DFT results

NbVTi4Si2C8 (Pm) was studied in r2SCAN+rVV10 (remark: doubtful: it includes the strain energy of another functional's geometry), where its enthalpy of formation equals -0.19 eV per atom.

PbSn2S3 (P-3m1) was studied in DFT (LDA) (remark: doubtful: it includes the strain energy of another functional's geometry), where its enthalpy of formation equals -0.54 eV per atom.

Hf2Mn3Fe (R-3m) was studied in DFT (r2SCAN) (remark: doubtful: it includes the strain energy of another functional's geometry), where its enthalpy of formation equals -0.08 eV per atom.

PbSiCSn (Pmm2) was studied in MACE-MPA-0 (machine-learned potential), where its enthalpy of formation equals 0.57 eV per atom.

Li2ZnGeS4 (Ama2) was studied in SevenNet-l3i5+D3(BJ) (machine-learned potential), where its enthalpy of formation equals -0.98 eV per atom.

MgZrIn (P4/nmm) was studied in DFT (r2SCAN), where its enthalpy of formation equals -0.17 eV per atom.

Within MACE-MPA-0 (machine-learned potential), Mn3Co4Ga (I4/mmm) is found to have an enthalpy of formation of -0.14 eV per atom.

Mo2CuCo5 (Amm2) was studied in DFT (LDA) (remark: doubtful: it includes the strain energy of another functional's geometry), where its enthalpy of formation equals -0.06 eV per atom.

RuCo4Al5 (Cmmm) was studied in DFT (LDA) (remark: doubtful: it includes the strain energy of another functional's geometry), where its enthalpy of formation equals -0.66 eV per atom.

NiPbF6 (R-3) was studied in optB88-vdW, where its enthalpy of formation equals -1.96 eV per atom.

Within DFT (LDA), Mg2As2O7 (P-1) (remark: doubtful: it includes the strain energy of another functional's geometry) is found to have an enthalpy of formation of -2.11 eV per atom.

KNa2P (R3m) was studied in hybrid DFT (HSE06), where its enthalpy of formation equals -0.30 eV per atom.